First-principles data

Compound; Symmetry; System; Functional; Remark; Result; experimental value
InBP2(11-20) surface; R3m; 3.6 Å thick film; PBEsol+D3(BJ); -; ionization energy 5.22 eV; -
TaNb2C3(10-10) surface; P-3m1; 11.0 Å thick film; GGA-PBE; -; "mean distance to the nearest neighbour 2.127 Å; distance between the film's outermost nuclei 9.747 Å; shortest distance between two atoms 2.037 Å"; -
RhCo; P-6m2; Ru on the Co site, 1 out of 18; GGA-PBEsol; -; "lattice constant a 2.623 Å; lattice constant c 4.139 Å; mean distance from the doped site to its 12 nearest neighbours 2.613 Å; change in volume per atom 0.441 %"; -
TiSnSi2O8; P3m1; -; MACE-MPA-0 (machine-learned potential); -; formation energy -2.60 eV per atom; -
LiAlH4; Cmm2; neutral vacant H site (site 1 of 2), 48-atom supercell at +0.75% (110) epitaxial strain; GGA-PBEsol; -; "net spin moment of the cell 1 μB; largest spin moment on one atom 0.118 μB"; -
Ru4Cu3Al3; C2/m; (100) surface, 7.3 Å film; r²SCAN; doubtful: the cells may differ in a second way, such as a distortion that only some of them made, so their differences needn't come from the stated change; work function 4.07 eV; -
CrSi2-type NbGe2(0001) surface; -; 11.4 Å thick film; r²SCAN; -; density of states within about 0.2 eV of the Fermi level 0.724 states/eV per atom; -
Cd3Zn2S3Se2(11-20) surface; R3m; 6.1 Å thick film; r²SCAN; -; "mean distance to the nearest neighbour 2.403 Å; distance between the film's outermost nuclei 4.692 Å; shortest distance between two atoms 2.252 Å"; -
rutile-type SiO2(101) surface; -; 4.5 Å thick film; GGA-PBEsol; -; surface energy 1.17 J/m²; SiO2 (phase not stated): mean surface energy 0.287 J/m²
ζ′-Au5Sn; -; neutral interstitial Au, 24-site supercell, μ_Sn at the Sn-rich limit; GGA-PBEsol; doubtful; formation energy 1.91 eV; -
Ga2AlPAs2; Imm2; neutral P-on-As antisite defect, 30-atom simulation cell; PBE0@PBE; -; "computed widest gap near the Fermi level 2.684 eV; computed gap between filled and empty levels 2.684 eV"; -
TiNiGeSi(100) surface; Pmn2_1; 5.8 Å thick film; RPBE; -; computed band gap 0.00 eV; -
Pb2SnSeTe2(10-10) surface; P-3m1; 11.8 Å thick film; r2SCAN+rVV10; -; ionization energy 4.57 eV; -
MoAsF; R3m; -; PET-MAD-S 1.6+D3(BJ) (machine-learned potential); -; "elastic constant C11 128.8 GPa; elastic constant C12 48.47 GPa; elastic constant C13 17.41 GPa; elastic constant C33 44.27 GPa; elastic constant C44 -0.36 GPa"; -
hexagonal close-packed Al; -; -; r²SCAN; doubtful; density of states within about 0.4 eV of the Fermi level 0.339 states/eV per atom; -
Zr3CN2; P-3m1; neutral C-on-N antisite defect, 24-atom simulation cell; GGA-PBEsol; -; "mean outward shift of the defect site's first shell of neighbours -0.007 Å; largest shift of a host atom 0.019 Å"; -